cubic Ge5Si3 in P-43m by HSE06 hybrid DFT (remark: doubtful: it includes the strain energy of another functional's geometry) -> E_f 0.02 eV/atom
rhombohedral BeHg2Zn2Te5 in R3m by r2SCAN+SOC (remark: doubtful: it includes the strain energy of another functional's geometry) -> E_f -0.35 eV/atom
Na2PbGeTe2Se2 in Fmm2 by rev-vdW-DF2 (remark: doubtful: it includes the strain energy of another functional's geometry) -> E_f -0.57 eV/atom
Cs5HBr2F2 in C2/m by SevenNet-l3i5 (machine-learned potential) -> E_f -1.82 eV/atom
rhombohedral Ga4AsSb3 in R3m by MACE-MPA-0 (machine-learned potential) -> E_f -0.19 eV/atom
hexagonal WCo5 in P-62m by DFT-LDA (remark: doubtful: it includes the strain energy of another functional's geometry) -> E_f -0.06 eV/atom
cubic LiScPtSi in F-43m by SevenNet-l3i5 (machine-learned potential) -> E_f -0.84 eV/atom
orthorhombic Rb2NbSeBr3F2 in Fmm2 by DFT (PBEsol) -> E_f -1.89 eV/atom